Calculated properties

aqueous conversion of [Ti(C6H5O)(OH)3(H2O)] (trigonal bipyramidal, singlet, ligand bound by 1 phenolic O) to [Ti(C6H5O)(OH)3] (tetrahedral, singlet, ligand bound by 1 phenolic O), balanced by liquid water; ligand, in any protonation state: phenolate | ωB97M-V/SMD//B3LYP-D4 with 12 explicit outer waters and a learned potential's vibrations (remark: not checked against measurements; unsure by about 10 kJ/mol) | standard Gibbs energy difference (products − reactants) at 25 °C 26.0 kJ mol⁻¹
the aqueous conversion of [TiO(NO3)(OH)(H2O)3] (distorted octahedral, singlet, ligand bound by 1 O) to [Ti(NO3)(OH)3(H2O)2] (octahedral, singlet, ligand bound by 1 O), balanced by liquid water; ligand, in any protonation state: nitrate | ωB97M-V/SMD//B3LYP-D4 with no outer waters (remark: not checked against measurements) | standard Gibbs energy difference (products − reactants) at 25 °C -7.8 kJ mol⁻¹